OH-terminated m-HfO2(001) (7.6 bridging OH nm⁻²), surface Hf atom (bonded to 6 O, and to Cl of the adsorbate; 1.1 Å below the adsorbate-free surface's top heavy atom; Hf-O 2.04 to 2.22 Å, Hf-adsorbate Cl 2.73 Å) beside intact adsorbed SiCl4, surface concentration Γ = 0.95 nm⁻² by r2SCAN ΔSCF on r2SCAN+rVV10 geometries (remark: its lab check passed, but had no case like this; its calibration, in a metal, may not carry over; less sure for a transition metal in a compound) → Hf 4f7/2 BE (vs. E_vac of the adsorbate-free surface, one-point calibration to experiment) 21.88 eV